First-principles data

revPBE gives Mg4HfN4 (space group P-43m) an electron band mass of 0.38 mₑ. PBE predicts that TaV$_{2}$MoSe$_{6}$ (space group R3, rhombohedral) (biaxially strained by +2.25% in the (0001) plane) (remark: doubtful) has a calculated E$_{g}$ of 0.00 eV. PET-OMat-S (machine-learned potential) gives PtPd3Ni2Si3 (space group Amm2) (+2% uniaxial strain along [100]) an E$_{strain}$ of 1.121 meV/atom and an applied uniaxial stress (σ > 0 for tension) of 1.674 GPa. MACE-MPA-0 (machine-learned potential) predicts that W$_{3}$Zr$_{2}$Si$_{4}$ (space group C2/m, monoclinic) has an average volume per atom of 15.8 Å^3/atom.